Relaxed structures from a DFT study of interstitial Na at the threading edge (a-type) dislocation in SiC (P63mc)

They can include metastable forms and reference structures, such as a clean host or a free molecule. Learned potentials proposed many of the starting structures, and made any amorphous part.

The defect in the dipole's cell (C240NaSi240, charge -3), relaxed in r2SCAN:
481
Lattice="13.9724 -16.1839 0.0157 16.7774 16.1839 -0.0009 0 0 10.0766" pbc="T T T"
Si 7.487 -5.971 0.009
Si 3.012 -3.268 0.009
Si 8.905 -3.334 0.018
Si 11.851 -3.197 0.009
Si 18.034 -3.053 0.019
Si 21.308 -3.009 0.037
Si 24.559 -3.042 0.02
Si 9.943 -0.526 0.009
Si 16.004 -0.382 0.023
Si 26.516 -0.391 0.014
Si 7.65 2.083 0.022
Si 21.19 5.192 0.012
Si 19.652 7.725 0.005
Si 21.203 10.248 0.006
Si 4.817 -0.774 0.075
Si 7.122 -0.814 0.119
Si 19.123 -0.257 0.091
Si 23.401 -0.267 0.063
C 21.31 -3.244 1.842
C 14.845 -13.964 1.89
C 13.501 -11.27 1.89
C 16.621 -11.317 1.898
C 10.447 -11.228 1.884
C 9.007 -8.579 1.883
C 12.045 -8.597 1.889
C 15.115 -8.591 1.894
C 18.222 -8.596 1.898
C 21.332 -8.566 1.898
C 7.485 -6.002 1.881
C 10.508 -5.96 1.888
C 13.529 -5.905 1.893
C 16.611 -5.858 1.895
C 19.721 -5.805 1.906
C 22.911 -5.798 1.899
C 5.958 -3.461 1.865
C 8.914 -3.37 1.89
C 3.024 -3.262 1.89
C 11.851 -3.226 1.896
C 14.877 -3.169 1.899
C 18.002 -3.072 1.909
C 24.595 -3.068 1.906
C 7.313 -0.771 1.933
C 4.683 -0.677 1.923
C 10.034 -0.551 1.883
C 1.848 -0.493 1.871
C 12.954 -0.458 1.886
C 15.937 -0.394 1.902
C 26.593 -0.403 1.893
C 29.618 -0.441 1.89
C 23.646 -0.174 1.851
C 18.879 -0.138 1.905
C 4.086 2.105 1.879
C 7.501 2.05 1.901
C 10.78 2.212 1.88
C 13.88 2.298 1.883
C 28.534 2.262 1.883
C 16.849 2.409 1.877
C 25.54 2.36 1.878
C 19.729 2.598 1.857
C 22.645 2.553 1.857
C 5.816 4.801 1.885
C 8.977 4.873 1.893
C 12.107 4.968 1.886
C 15.158 5.041 1.883
C 18.154 5.12 1.879
C 21.187 5.149 1.883
C 24.215 5.06 1.877
C 10.476 7.652 1.885
C 13.563 7.699 1.884
C 16.61 7.723 1.883
C 19.652 7.7 1.882
C 22.727 7.659 1.881
C 21.201 10.224 1.88
C 18.178 10.333 1.884
C 12.053 10.387 1.882
C 15.138 10.379 1.882
C 16.82 13.032 1.885
C 13.765 13.063 1.884
Na 21.373 -0.987 2.026
Si 13.218 -14.857 2.518
Si 11.928 -12.155 2.517
Si 15.018 -12.185 2.516
Si 10.509 -9.478 2.521
Si 13.568 -9.492 2.52
Si 16.666 -9.504 2.518
Si 19.787 -9.526 2.516
Si 5.949 -6.81 2.526
Si 9.004 -6.848 2.526
Si 12.033 -6.833 2.524
Si 15.093 -6.788 2.521
Si 18.204 -6.747 2.517
Si 21.321 -6.697 2.514
Si 7.457 -4.285 2.525
Si 4.455 -4.24 2.524
Si 10.423 -4.211 2.529
Si 13.409 -4.119 2.524
Si 16.508 -4.041 2.523
Si 26.114 -3.995 2.525
Si 19.74 -3.907 2.515
Si 22.891 -3.926 2.513
Si 5.992 -1.752 2.536
Si 8.734 -1.626 2.539
Si 3.203 -1.499 2.535
Si 11.563 -1.439 2.521
Si 14.534 -1.377 2.521
Si 17.625 -1.263 2.522
Si 24.906 -1.258 2.511
Si 28.028 -1.34 2.521
Si 5.654 0.991 2.477
Si 9.298 1.17 2.501
Si 2.364 1.258 2.499
Si 12.44 1.317 2.51
Si 15.473 1.386 2.516
Si 26.943 1.366 2.512
Si 18.395 1.533 2.502
Si 23.984 1.472 2.495
Si 21.173 1.74 2.546
Si 4.203 3.914 2.494
Si 7.419 3.877 2.504
Si 10.594 4.011 2.504
Si 13.684 4.085 2.512
Si 25.672 4.097 2.515
Si 16.698 4.162 2.516
Si 19.681 4.292 2.519
Si 22.681 4.251 2.521
Si 8.929 6.708 2.506
Si 12.036 6.769 2.51
Si 15.099 6.812 2.516
Si 18.128 6.848 2.521
Si 24.243 6.781 2.521
Si 21.184 6.855 2.525
Si 19.667 9.422 2.524
Si 10.475 9.48 2.504
Si 13.581 9.489 2.512
Si 16.638 9.476 2.518
Si 18.27 12.083 2.522
Si 15.253 12.151 2.514
Si 17.078 14.808 2.512
C 13.257 -14.863 4.418
C 11.945 -12.163 4.414
C 15.032 -12.185 4.416
C 10.51 -9.492 4.413
C 13.572 -9.499 4.416
C 16.669 -9.496 4.421
C 19.79 -9.534 4.426
C 9.003 -6.863 4.409
C 12.029 -6.851 4.415
C 5.946 -6.822 4.406
C 15.085 -6.798 4.421
C 18.207 -6.731 4.425
C 21.325 -6.696 4.426
C 4.457 -4.261 4.395
C 7.456 -4.317 4.398
C 10.419 -4.245 4.411
C 13.386 -4.14 4.418
C 16.479 -4.058 4.428
C 22.99 -3.966 4.437
C 26.17 -4.022 4.427
C 19.722 -3.834 4.436
C 5.999 -1.813 4.352
C 8.767 -1.716 4.408
C 3.245 -1.521 4.408
C 11.529 -1.472 4.413
C 14.47 -1.405 4.416
C 28.089 -1.358 4.417
C 17.485 -1.307 4.421
C 25.043 -1.313 4.413
C 5.541 1.082 4.402
C 9.32 1.189 4.4
C 2.381 1.265 4.409
C 12.397 1.306 4.415
C 15.41 1.372 4.418
C 23.999 1.442 4.406
C 26.988 1.354 4.411
C 18.301 1.59 4.418
C 21.156 1.756 4.401
C 7.406 3.83 4.412
C 4.197 3.932 4.403
C 10.585 4.008 4.407
C 13.664 4.074 4.412
C 25.675 4.078 4.411
C 16.672 4.167 4.414
C 22.684 4.238 4.403
C 19.665 4.298 4.4
C 8.921 6.695 4.41
C 12.036 6.763 4.41
C 15.096 6.806 4.411
C 18.124 6.846 4.406
C 21.182 6.848 4.404
C 24.242 6.774 4.408
C 19.669 9.413 4.402
C 10.491 9.467 4.411
C 13.598 9.476 4.41
C 16.648 9.468 4.406
C 15.288 12.137 4.407
C 18.292 12.072 4.401
C 17.128 14.79 4.407
Si 20.824 -0.033 4.475
C 22.029 -1.232 4.598
Si 14.863 -13.971 5.038
Si 10.447 -11.253 5.04
Si 13.51 -11.28 5.037
Si 16.631 -11.312 5.032
Si 9.004 -8.592 5.044
Si 12.043 -8.611 5.041
Si 15.117 -8.595 5.038
Si 18.235 -8.581 5.036
Si 21.331 -8.557 5.035
Si 7.48 -6.016 5.046
Si 10.501 -5.976 5.045
Si 13.52 -5.916 5.041
Si 16.608 -5.859 5.04
Si 22.914 -5.772 5.034
Si 19.756 -5.732 5.031
Si 5.969 -3.473 5.05
Si 3.054 -3.271 5.036
Si 11.821 -3.242 5.041
Si 14.847 -3.179 5.04
Si 17.982 -3.064 5.042
Si 24.651 -3.079 5.034
Si 4.803 -0.68 5.006
Si 12.892 -0.474 5.045
Si 29.667 -0.453 5.046
Si 15.865 -0.413 5.044
Si 26.627 -0.425 5.033
Si 23.599 -0.349 5.027
Si 7.499 1.884 5.025
Si 4.07 2.12 5.01
Si 10.768 2.207 5.024
Si 28.551 2.243 5.038
Si 13.847 2.278 5.039
Si 25.536 2.299 5.038
Si 22.655 2.501 5.049
Si 5.824 4.782 5.019
Si 8.957 4.84 5.016
Si 12.092 4.96 5.028
Si 15.142 5.032 5.038
Si 24.214 5.037 5.042
Si 18.144 5.11 5.043
Si 21.186 5.123 5.036
Si 22.723 7.646 5.043
Si 10.469 7.651 5.024
Si 13.563 7.692 5.032
Si 16.611 7.716 5.038
Si 19.653 7.69 5.041
Si 21.204 10.218 5.043
Si 18.189 10.328 5.037
Si 12.066 10.378 5.028
Si 15.151 10.373 5.033
Si 16.854 13.025 5.032
Si 13.801 13.058 5.026
Si 8.899 -3.408 5.052
Si 21.469 -2.939 5.055
Si 7.321 -0.882 5.102
Si 9.965 -0.569 5.051
Si 1.921 -0.5 5.051
Si 18.694 -0.121 5.089
Si 16.797 2.404 5.056
Si 19.696 2.587 5.056
C 14.863 -13.966 6.933
C 13.506 -11.267 6.927
C 16.624 -11.31 6.928
C 10.447 -11.237 6.925
C 9.009 -8.573 6.924
C 12.043 -8.592 6.928
C 15.115 -8.588 6.931
C 18.232 -8.589 6.935
C 21.332 -8.561 6.935
C 7.485 -5.996 6.921
C 10.496 -5.945 6.927
C 13.521 -5.897 6.932
C 16.611 -5.855 6.938
C 19.743 -5.76 6.93
C 22.887 -5.754 6.934
C 5.949 -3.5 6.911
C 8.865 -3.351 6.922
C 3.038 -3.28 6.907
C 11.813 -3.219 6.926
C 14.857 -3.166 6.932
C 17.992 -3.077 6.944
C 24.601 -3.062 6.94
C 5.12 -0.792 6.888
C 6.76 -0.842 6.942
C 9.798 -0.552 6.937
C 2.036 -0.508 6.934
C 12.856 -0.465 6.932
C 15.878 -0.407 6.933
C 26.625 -0.412 6.924
C 29.69 -0.448 6.935
C 23.6 -0.32 6.929
C 4.093 2.113 6.919
C 7.579 2.066 6.93
C 10.796 2.226 6.924
C 13.871 2.295 6.931
C 25.535 2.319 6.921
C 28.55 2.254 6.927
C 16.855 2.369 6.941
C 22.637 2.548 6.907
C 19.743 2.577 6.916
C 5.828 4.784 6.922
C 8.992 4.886 6.914
C 12.11 4.982 6.921
C 15.162 5.036 6.926
C 18.159 5.118 6.922
C 24.213 5.062 6.921
C 21.185 5.174 6.905
C 10.471 7.671 6.921
C 13.566 7.705 6.923
C 16.613 7.728 6.921
C 19.648 7.711 6.916
C 22.726 7.674 6.919
C 21.196 10.225 6.917
C 18.182 10.338 6.917
C 12.054 10.394 6.924
C 15.145 10.386 6.921
C 16.847 13.034 6.917
C 13.781 13.069 6.918
C 21.311 -2.901 6.969
C 18.848 -0.298 6.965
Si 4.578 -2.49 7.549
Si 9.117 3.073 7.541
Si 7.387 5.761 7.541
Si 10.517 5.851 7.545
Si 8.904 8.587 7.544
Si 12.016 8.596 7.55
Si 13.629 11.29 7.55
Si 15.379 13.964 7.549
Si 16.519 -13.113 7.56
Si 13.358 -13.046 7.56
Si 11.995 -10.363 7.56
Si 15.084 -10.389 7.558
Si 18.229 -10.441 7.556
Si 8.97 -10.308 7.564
Si 7.491 -7.708 7.565
Si 10.525 -7.697 7.564
Si 13.57 -7.686 7.561
Si 16.664 -7.674 7.559
Si 19.775 -7.621 7.555
Si 5.957 -5.176 7.566
Si 8.963 -5.089 7.57
Si 11.968 -5 7.561
Si 15.026 -4.964 7.56
Si 18.136 -4.891 7.56
Si 24.482 -4.862 7.562
Si 21.309 -4.798 7.554
Si 7.331 -2.538 7.578
Si 10.239 -2.328 7.563
Si 13.253 -2.254 7.56
Si 16.325 -2.194 7.565
Si 26.253 -2.184 7.563
Si 19.492 -2.068 7.58
Si 23.075 -2.074 7.586
Si 3.757 0.336 7.561
Si 8.063 0.319 7.589
Si 0.564 0.447 7.553
Si 11.222 0.448 7.562
Si 14.28 0.513 7.566
Si 28.219 0.483 7.563
Si 17.266 0.592 7.6
Si 25.189 0.551 7.565
Si 22.343 0.836 7.551
Si 20.094 0.874 7.568
Si 5.841 2.91 7.552
Si 12.276 3.188 7.554
Si 27.082 3.181 7.56
Si 15.316 3.257 7.568
Si 24.141 3.326 7.563
Si 18.247 3.382 7.571
Si 21.199 3.476 7.559
Si 13.611 5.918 7.554
Si 16.64 5.974 7.56
Si 19.661 5.993 7.563
Si 22.719 5.958 7.564
Si 21.19 8.514 7.562
Si 15.095 8.615 7.555
Si 18.142 8.595 7.558
Si 19.728 11.163 7.557
Si 16.702 11.267 7.553
Si 18.424 13.904 7.553
C 8.962 -10.298 9.444
C 7.495 -7.692 9.445
C 5.961 -5.149 9.441
C 21.308 -4.842 9.431
C 4.525 -2.48 9.434
C 7.404 -2.518 9.448
C 3.57 0.366 9.432
C 8.29 0.368 9.446
C 11.337 0.473 9.444
C 25.081 0.582 9.433
C 22.056 0.859 9.442
C 12.318 3.207 9.449
C 27.055 3.202 9.443
C 15.357 3.28 9.449
C 24.113 3.339 9.431
C 18.292 3.393 9.436
C 21.204 3.53 9.423
C 7.388 5.759 9.449
C 10.531 5.86 9.45
C 13.626 5.93 9.449
C 16.654 5.983 9.445
C 19.664 6.015 9.442
C 22.724 5.98 9.44
C 21.195 8.528 9.444
C 8.906 8.577 9.446
C 12.016 8.602 9.448
C 15.094 8.623 9.447
C 18.139 8.604 9.446
C 19.714 11.168 9.448
C 13.614 11.297 9.446
C 16.686 11.276 9.447
C 18.376 13.915 9.445
C 15.336 13.972 9.445
C 14.446 -15.723 9.453
C 16.487 -13.102 9.461
C 13.328 -13.032 9.453
C 11.986 -10.351 9.451
C 15.074 -10.381 9.459
C 18.226 -10.446 9.463
C 10.529 -7.69 9.451
C 13.572 -7.676 9.457
C 16.666 -7.671 9.461
C 19.77 -7.629 9.461
C 8.983 -5.08 9.453
C 11.986 -4.986 9.457
C 15.042 -4.95 9.46
C 18.147 -4.885 9.465
C 24.47 -4.861 9.464
C 10.297 -2.307 9.454
C 13.305 -2.238 9.457
C 16.375 -2.179 9.467
C 26.21 -2.176 9.464
C 19.558 -2.07 9.499
C 23.021 -2.082 9.496
C 14.374 0.535 9.454
C 28.148 0.5 9.452
C 17.41 0.627 9.466
C 20.405 0.882 9.454
C 5.839 2.874 9.455
C 9.155 3.097 9.454
Si 14.818 -13.96 10.077
Si 13.489 -11.261 10.077
Si 16.611 -11.308 10.078
Si 10.43 -11.228 10.078
Si 9.003 -8.565 10.082
Si 12.041 -8.584 10.08
Si 15.115 -8.579 10.078
Si 18.233 -8.588 10.077
Si 21.332 -8.559 10.077
Si 10.507 -5.935 10.083
Si 13.536 -5.882 10.08
Si 16.627 -5.84 10.079
Si 19.75 -5.771 10.085
Si 22.878 -5.758 10.082
Si 5.958 -3.431 10.078
Si 14.897 -3.142 10.084
Si 1.914 -0.494 10.065
Si 12.952 -0.444 10.08
Si 29.606 -0.435 10.083
Si 4.045 2.108 10.073
Si 10.849 2.237 10.07
Si 13.93 2.308 10.075
Si 25.486 2.328 10.078
Si 28.501 2.262 10.076
Si 16.924 2.383 10.082
Si 22.583 2.541 10.074
Si 19.818 2.567 10.076
Si 5.83 4.78 10.061
Si 9.008 4.898 10.069
Si 12.129 4.99 10.07
Si 15.182 5.046 10.075
Si 18.183 5.12 10.08
Si 24.197 5.061 10.079
Si 10.474 7.677 10.066
Si 13.566 7.715 10.071
Si 16.616 7.732 10.076
Si 22.73 7.685 10.082
Si 18.171 10.346 10.078
Si 12.036 10.409 10.067
Si 15.13 10.397 10.072
Si 16.811 13.048 10.075
Si 13.739 13.085 10.071

The defect in the dipole's cell (C240NaSi240, charge +1, net moment 2 μB), relaxed in r2SCAN:
481
Lattice="13.9724 -16.1839 0.0157 16.7774 16.1839 -0.0009 0 0 10.0766" pbc="T T T"
Si 7.483 -5.974 0.007
Si 10.501 -5.936 0.008
Si 13.528 -5.884 0.009
Si 3.006 -3.273 0.008
Si 8.898 -3.331 0.012
Si 11.845 -3.198 0.013
Si 14.887 -3.146 0.014
Si 18.019 -3.056 0.02
Si 24.575 -3.056 0.015
Si 9.936 -0.524 0.012
Si 12.945 -0.445 0.014
Si 15.991 -0.385 0.031
Si 4.053 2.107 0.013
Si 7.644 2.096 0.026
Si 10.84 2.241 0.009
Si 13.918 2.31 0.011
Si 16.908 2.391 0.013
Si 9.005 4.908 0.005
Si 12.122 4.994 0.005
Si 15.173 5.05 0.006
Si 13.565 7.714 0.002
Si 16.611 7.734 0.003
Si 19.647 7.728 0.005
Si 21.198 10.245 0.004
Si 18.169 10.344 0.004
Si 16.811 13.045 0.002
Si 13.747 13.078 -0.001
Si 4.804 -0.776 0.079
Si 7.106 -0.804 0.114
Si 19.11 -0.236 0.081
C 21.316 -3.32 1.804
C 23.762 -0.16 1.801
C 22.622 2.503 1.846
C 19.687 2.63 1.841
C 14.854 -13.966 1.899
C 13.503 -11.272 1.897
C 16.629 -11.318 1.909
C 10.446 -11.232 1.887
C 9.001 -8.591 1.883
C 12.042 -8.599 1.893
C 15.116 -8.59 1.902
C 18.223 -8.585 1.907
C 21.329 -8.554 1.909
C 7.482 -6.01 1.878
C 10.5 -5.961 1.889
C 13.526 -5.903 1.899
C 16.609 -5.85 1.903
C 19.727 -5.791 1.909
C 22.904 -5.791 1.902
C 5.954 -3.476 1.851
C 8.901 -3.364 1.888
C 3.02 -3.268 1.889
C 11.844 -3.223 1.901
C 14.874 -3.164 1.907
C 18.003 -3.06 1.917
C 24.603 -3.077 1.911
Na 21.393 -0.988 1.938
C 7.287 -0.757 1.941
C 4.674 -0.686 1.928
C 1.842 -0.494 1.875
C 10.022 -0.544 1.89
C 12.955 -0.455 1.898
C 15.957 -0.391 1.913
C 26.588 -0.402 1.892
C 29.611 -0.441 1.896
C 18.934 -0.106 1.937
C 4.112 2.093 1.899
C 7.504 2.055 1.908
C 10.769 2.213 1.9
C 13.869 2.299 1.895
C 28.535 2.259 1.889
C 16.835 2.414 1.886
C 25.544 2.359 1.877
C 5.818 4.809 1.895
C 8.974 4.881 1.904
C 12.098 4.971 1.897
C 15.146 5.042 1.891
C 24.206 5.037 1.873
C 18.133 5.128 1.877
C 21.181 5.144 1.881
C 10.469 7.66 1.894
C 13.557 7.699 1.891
C 16.601 7.724 1.886
C 19.646 7.694 1.882
C 22.724 7.651 1.878
C 21.197 10.214 1.876
C 18.173 10.329 1.885
C 12.053 10.384 1.889
C 15.134 10.378 1.887
C 16.817 13.031 1.889
C 13.764 13.063 1.89
Si 13.229 -14.857 2.526
Si 11.934 -12.153 2.524
Si 15.024 -12.185 2.524
Si 10.509 -9.479 2.525
Si 13.567 -9.492 2.527
Si 16.665 -9.504 2.528
Si 19.784 -9.52 2.527
Si 8.999 -6.855 2.525
Si 5.946 -6.815 2.524
Si 12.028 -6.834 2.527
Si 15.086 -6.788 2.529
Si 18.19 -6.746 2.529
Si 21.319 -6.703 2.529
Si 4.447 -4.251 2.518
Si 7.451 -4.294 2.518
Si 10.414 -4.211 2.526
Si 13.4 -4.119 2.53
Si 16.49 -4.04 2.533
Si 22.963 -3.963 2.542
Si 26.137 -4.013 2.535
Si 19.669 -3.936 2.538
Si 5.972 -1.777 2.514
Si 8.718 -1.619 2.526
Si 3.192 -1.508 2.536
Si 11.556 -1.438 2.528
Si 14.534 -1.376 2.532
Si 17.632 -1.255 2.545
Si 24.97 -1.309 2.54
Si 28.039 -1.348 2.532
Si 5.725 0.966 2.472
Si 9.278 1.177 2.51
Si 2.381 1.253 2.506
Si 12.426 1.319 2.522
Si 15.455 1.392 2.528
Si 26.959 1.37 2.522
Si 24.016 1.514 2.522
Si 18.365 1.56 2.521
Si 4.211 3.908 2.503
Si 7.418 3.89 2.504
Si 10.587 4.015 2.516
Si 13.672 4.088 2.523
Si 25.68 4.105 2.521
Si 16.679 4.171 2.526
Si 19.655 4.339 2.523
Si 22.671 4.265 2.526
Si 8.926 6.713 2.518
Si 12.033 6.771 2.521
Si 15.092 6.814 2.524
Si 24.237 6.777 2.522
Si 18.116 6.859 2.524
Si 21.18 6.863 2.525
Si 19.662 9.419 2.524
Si 10.484 9.474 2.517
Si 13.585 9.483 2.52
Si 16.635 9.476 2.523
Si 15.258 12.146 2.521
Si 18.267 12.078 2.524
Si 17.077 14.804 2.518
Si 21.114 1.939 2.588
C 5.952 -1.867 4.33
C 13.271 -14.864 4.425
C 11.948 -12.166 4.419
C 15.039 -12.188 4.424
C 10.508 -9.497 4.416
C 13.572 -9.501 4.422
C 16.674 -9.498 4.43
C 19.788 -9.525 4.436
C 8.999 -6.872 4.408
C 12.024 -6.85 4.418
C 5.942 -6.83 4.404
C 15.083 -6.797 4.428
C 18.207 -6.723 4.435
C 21.323 -6.691 4.437
C 4.441 -4.282 4.389
C 7.45 -4.328 4.394
C 10.408 -4.24 4.409
C 13.377 -4.139 4.424
C 16.474 -4.054 4.437
C 22.996 -3.969 4.446
C 26.173 -4.025 4.435
C 19.722 -3.822 4.44
C 8.741 -1.698 4.405
C 3.235 -1.53 4.409
C 11.504 -1.467 4.421
C 14.455 -1.404 4.425
C 28.092 -1.361 4.424
C 17.472 -1.305 4.432
C 25.051 -1.32 4.421
C 5.663 1.051 4.418
C 9.249 1.176 4.428
C 2.415 1.257 4.418
C 12.368 1.308 4.427
C 15.391 1.373 4.429
C 23.996 1.434 4.406
C 26.992 1.351 4.416
C 18.284 1.588 4.427
C 21.137 1.719 4.372
C 4.214 3.92 4.413
C 7.408 3.865 4.418
C 10.572 4.005 4.42
C 13.653 4.073 4.423
C 25.672 4.071 4.414
C 16.663 4.164 4.422
C 22.671 4.22 4.401
C 19.658 4.291 4.4
C 8.919 6.705 4.421
C 12.028 6.762 4.421
C 15.089 6.804 4.418
C 18.117 6.841 4.407
C 21.177 6.841 4.402
C 24.236 6.762 4.406
C 19.66 9.403 4.401
C 10.488 9.47 4.421
C 13.595 9.473 4.417
C 16.644 9.465 4.41
C 15.288 12.134 4.412
C 18.287 12.066 4.403
C 17.128 14.787 4.412
C 22.043 -1.243 4.479
Si 20.786 -0.075 4.501
Si 14.886 -13.971 5.048
Si 10.452 -11.253 5.045
Si 13.516 -11.281 5.045
Si 16.637 -11.318 5.042
Si 9.003 -8.599 5.045
Si 12.042 -8.612 5.046
Si 15.116 -8.598 5.046
Si 18.231 -8.58 5.048
Si 21.328 -8.558 5.048
Si 7.478 -6.028 5.045
Si 10.494 -5.979 5.046
Si 13.513 -5.918 5.048
Si 22.914 -5.786 5.048
Si 19.753 -5.743 5.044
Si 5.95 -3.521 5.049
Si 3.047 -3.283 5.037
Si 11.81 -3.242 5.047
Si 24.668 -3.093 5.049
Si 21.467 -2.958 5.043
Si 4.788 -0.703 5.005
Si 23.612 -0.353 5.013
Si 26.646 -0.423 5.045
Si 7.492 2.014 5.042
Si 4.112 2.108 5.024
Si 10.738 2.206 5.045
Si 28.568 2.245 5.046
Si 25.55 2.302 5.045
Si 22.652 2.492 5.047
Si 5.817 4.8 5.033
Si 8.963 4.861 5.031
Si 12.083 4.959 5.041
Si 15.129 5.034 5.047
Si 24.212 5.033 5.044
Si 18.129 5.113 5.049
Si 21.177 5.128 5.04
Si 22.72 7.642 5.043
Si 10.468 7.651 5.036
Si 13.558 7.689 5.041
Si 16.604 7.715 5.043
Si 19.645 7.687 5.042
Si 21.195 10.201 5.043
Si 18.185 10.323 5.039
Si 12.07 10.371 5.039
Si 15.151 10.369 5.04
Si 16.855 13.021 5.038
Si 13.811 13.054 5.036
Si 16.599 -5.859 5.05
Si 8.889 -3.42 5.052
Si 14.832 -3.179 5.05
Si 17.962 -3.061 5.057
Si 7.258 -1.017 5.1
Si 9.945 -0.562 5.069
Si 1.921 -0.504 5.059
Si 12.87 -0.473 5.056
Si 29.677 -0.452 5.055
Si 15.836 -0.407 5.058
Si 18.651 -0.117 5.116
Si 13.821 2.282 5.052
Si 16.771 2.408 5.068
Si 19.668 2.588 5.061
C 14.872 -13.967 6.942
C 13.507 -11.269 6.934
C 16.628 -11.31 6.937
C 10.444 -11.242 6.929
C 9.004 -8.578 6.924
C 12.04 -8.595 6.932
C 15.115 -8.588 6.939
C 18.23 -8.581 6.945
C 21.33 -8.553 6.947
C 7.482 -5.999 6.918
C 10.491 -5.947 6.928
C 13.517 -5.898 6.937
C 16.608 -5.851 6.947
C 19.743 -5.749 6.942
C 22.883 -5.746 6.947
C 5.95 -3.5 6.91
C 8.865 -3.351 6.917
C 3.038 -3.281 6.906
C 11.807 -3.219 6.931
C 14.849 -3.166 6.941
C 24.603 -3.064 6.948
C 5.129 -0.786 6.878
C 6.765 -0.809 6.893
C 2.04 -0.51 6.94
C 9.791 -0.549 6.946
C 12.845 -0.465 6.942
C 15.868 -0.406 6.945
C 26.622 -0.416 6.933
C 29.691 -0.449 6.941
C 23.582 -0.329 6.91
C 4.109 2.112 6.928
C 7.578 2.088 6.94
C 10.783 2.229 6.94
C 13.859 2.296 6.943
C 25.529 2.312 6.925
C 28.551 2.251 6.933
C 22.624 2.538 6.899
C 19.737 2.577 6.911
C 5.828 4.793 6.934
C 8.989 4.898 6.927
C 12.102 4.984 6.933
C 15.154 5.035 6.934
C 18.152 5.118 6.924
C 24.206 5.055 6.92
C 21.179 5.174 6.904
C 10.467 7.677 6.932
C 13.562 7.705 6.931
C 16.609 7.727 6.925
C 19.644 7.71 6.917
C 22.722 7.671 6.917
C 21.194 10.222 6.915
C 18.179 10.337 6.919
C 12.053 10.395 6.932
C 15.144 10.385 6.927
C 16.848 13.032 6.921
C 13.782 13.067 6.925
C 17.986 -3.073 6.954
C 21.314 -2.878 6.956
C 18.832 -0.293 6.977
C 16.844 2.367 6.952
Si 21.307 -4.796 7.548
Si 4.576 -2.494 7.548
Si 22.328 0.83 7.53
Si 16.526 -13.112 7.57
Si 13.367 -13.045 7.567
Si 11.997 -10.364 7.565
Si 15.085 -10.389 7.566
Si 18.227 -10.436 7.568
Si 8.969 -10.31 7.564
Si 7.489 -7.71 7.564
Si 10.522 -7.7 7.566
Si 13.567 -7.688 7.567
Si 16.658 -7.673 7.568
Si 19.771 -7.622 7.564
Si 5.954 -5.182 7.566
Si 8.96 -5.094 7.57
Si 11.963 -5.003 7.566
Si 15.017 -4.965 7.568
Si 18.125 -4.891 7.567
Si 24.488 -4.87 7.568
Si 7.337 -2.545 7.572
Si 10.238 -2.329 7.568
Si 13.243 -2.254 7.568
Si 16.308 -2.194 7.574
Si 26.263 -2.189 7.568
Si 19.473 -2.057 7.575
Si 23.079 -2.082 7.565
Si 3.758 0.34 7.569
Si 8.079 0.336 7.59
Si 0.57 0.447 7.561
Si 11.216 0.452 7.576
Si 14.264 0.516 7.578
Si 25.188 0.548 7.552
Si 28.228 0.485 7.569
Si 17.244 0.597 7.614
Si 20.073 0.882 7.564
Si 5.838 2.924 7.571
Si 9.117 3.09 7.562
Si 12.265 3.193 7.568
Si 27.088 3.182 7.563
Si 15.299 3.262 7.578
Si 24.137 3.325 7.557
Si 18.231 3.389 7.569
Si 21.19 3.484 7.551
Si 7.384 5.768 7.555
Si 10.514 5.857 7.558
Si 13.604 5.919 7.564
Si 16.63 5.978 7.565
Si 19.652 5.998 7.563
Si 22.716 5.961 7.562
Si 21.186 8.513 7.562
Si 8.902 8.585 7.554
Si 12.016 8.595 7.559
Si 15.091 8.615 7.561
Si 18.137 8.596 7.56
Si 19.725 11.16 7.559
Si 13.632 11.286 7.556
Si 16.702 11.264 7.558
Si 18.424 13.902 7.557
Si 15.385 13.962 7.555
C 8.958 -10.305 9.446
C 7.492 -7.696 9.444
C 5.958 -5.152 9.437
C 21.305 -4.825 9.449
C 4.519 -2.48 9.43
C 7.396 -2.504 9.438
C 3.568 0.368 9.436
C 8.278 0.376 9.446
C 25.074 0.571 9.44
C 20.397 0.891 9.447
C 22.042 0.853 9.434
C 27.052 3.196 9.447
C 24.105 3.329 9.428
C 18.28 3.394 9.433
C 21.199 3.532 9.417
C 16.645 5.983 9.448
C 19.658 6.012 9.442
C 22.72 5.976 9.439
C 21.191 8.523 9.443
C 18.134 8.602 9.448
C 19.711 11.165 9.448
C 18.372 13.914 9.448
C 14.442 -15.723 9.46
C 16.495 -13.103 9.473
C 13.329 -13.035 9.461
C 11.984 -10.354 9.456
C 15.075 -10.382 9.467
C 18.226 -10.438 9.474
C 10.524 -7.692 9.453
C 13.569 -7.676 9.463
C 16.663 -7.666 9.47
C 19.769 -7.617 9.471
C 8.977 -5.077 9.452
C 11.981 -4.986 9.461
C 15.037 -4.949 9.467
C 18.142 -4.878 9.473
C 24.47 -4.86 9.47
C 10.292 -2.304 9.457
C 13.301 -2.236 9.465
C 16.373 -2.178 9.476
C 26.207 -2.18 9.47
C 19.56 -2.057 9.503
C 23.019 -2.082 9.488
C 11.332 0.476 9.456
C 14.372 0.535 9.467
C 28.143 0.496 9.458
C 17.411 0.622 9.486
C 5.841 2.883 9.469
C 9.152 3.107 9.469
C 12.309 3.209 9.464
C 15.348 3.279 9.459
C 7.386 5.77 9.462
C 10.527 5.868 9.462
C 13.619 5.931 9.457
C 8.903 8.588 9.457
C 12.013 8.604 9.457
C 15.089 8.623 9.452
C 13.612 11.297 9.453
C 16.683 11.274 9.451
C 15.333 13.971 9.451
Si 21.296 -2.981 10.028
Si 22.574 2.542 10.045
Si 14.824 -13.961 10.086
Si 13.49 -11.261 10.084
Si 16.612 -11.307 10.088
Si 10.431 -11.227 10.08
Si 9 -8.567 10.082
Si 12.038 -8.584 10.084
Si 15.111 -8.58 10.085
Si 18.226 -8.584 10.085
Si 21.329 -8.553 10.087
Si 16.615 -5.841 10.085
Si 19.735 -5.772 10.084
Si 22.886 -5.761 10.082
Si 5.95 -3.435 10.067
Si 1.91 -0.497 10.07
Si 26.53 -0.4 10.085
Si 29.609 -0.438 10.087
Si 23.402 -0.275 10.06
Si 25.491 2.334 10.073
Si 28.507 2.262 10.081
Si 19.803 2.584 10.052
Si 5.827 4.79 10.072
Si 18.171 5.129 10.077
Si 24.194 5.062 10.072
Si 21.184 5.201 10.082
Si 10.474 7.68 10.075
Si 22.728 7.687 10.08
Si 12.044 10.403 10.073
Si 15.131 10.394 10.077
